| formula | symmetry | case | method | remark | result |
|---|---|---|---|---|---|
| Na3LiSr2O4 | Cm | - | DFT (PBEsol) | - | mean interatomic distance between sodium and its 7 nearest neighbouring atoms 2.508 Å; mean interatomic distance between lithium and its 7 nearest neighbouring atoms 2.496 Å |
| CdHgZn2Se4 | P-42m | - | Stillinger-Weber (force field) | - | lowest zone-center optical phonon frequency (negative if imaginary) 81.66 1/cm |
| CuIn3Sb2Te2 | P-4m2 | -3% uniaxial strain along [100] | PET-OMAD-S (machine-learned potential) | without LO-TO splitting | top zone-centre optical mode 186 1/cm |
| ZnIn3PTe2Se2 | P1 | - | HSE06 hybrid DFT | - | E_f -0.55 eV/atom |
| Hg6S3Se2Te | P31m | - | DFT (PBEsol) | without LO-TO splitting | top zone-centre optical mode 250 1/cm |
| In2TeSe | P4mm | - | DFT-LDA | - | electronic DOS in a window of about ±0.2 eV centered on the Fermi energy 0.395 states/eV per atom; Fermi-surface average of v_F 9.190 10⁵ m/s |
| Sb2Ti4O11 | C2/m | - | AM05 | doubtful | hole eff. mass (directional harmonic avg.) 2.562 mₑ |
| Li2SnO3 (lithium stannate) | Cmmm | -1.2% [100] uniaxial strain | r2SCAN meta-GGA | - | lowest zone-center optical phonon frequency (negative if imaginary) 230.5 1/cm |
| Rh5Cu | P4/mmm | - | HSE06 hybrid DFT | - | electronic DOS in a window of about ±0.2 eV centered on the Fermi energy 0.879 states/eV per atom |
| Ba4Ag | Pm-3m | - | DFT (PBEsol) | doubtful | room-temperature resistivity 62.7 uOhm cm |
| Hf3Ag2AuZn6 | Immm | - | HSE06 hybrid DFT | - | v_L (polycrystal) 3.827 km s⁻¹; polycrystalline shear wave velocity 1.840 km s⁻¹; Debye temperature derived from elastic moduli 241.2 K |
| Ga4SnSb2S | I-42m | - | r2SCAN meta-GGA | - | density 5.194 g/cm^3; mean NN distance 2.539 Å; a-axis length 5.996 Å; lattice parameter c 11.97 Å; mean bond length between the S site and its 4 nearest neighbours 2.481 Å |
| CoNi2Cu | P4/mmm | - | HSE06 hybrid DFT | - | net magnetization 0.85 μB/atom |
| Pb5SiC2 | R3m | - | r2SCAN meta-GGA | - | electronic DOS in a window of about ±0.2 eV centered on the Fermi energy 0.230 states/eV per atom |
| SrRuP | P4/nmm | under biaxial strain of -2.4% in the (001) plane | SevenNet-0 (machine-learned potential) | without LO-TO splitting | top zone-centre optical mode 355 1/cm |
| Cd6HfO8 | Fm-3m | same cell size and shape as Ca6HfO8 | HSE06 hybrid DFT | - | lowest zone-center optical phonon frequency (negative if imaginary) 44.27 1/cm |